| Compound | Space group | Method | Result |
|---|---|---|---|
| Ti4WN5 | #87 | r²SCAN | average volume per atom 9.6 A^3/atom |
| Ga4BiAs3 | #215 | r²SCAN+rVV10 | formation energy from the elements -0.27 eV per atom |
| CuMg23W7ReO48 | #1 | r²SCANh | magnetic moment per atom 0.00 μB per atom |
| Si4O7Te | #190 | r²SCAN | formation energy from the elements -2.60 eV per atom |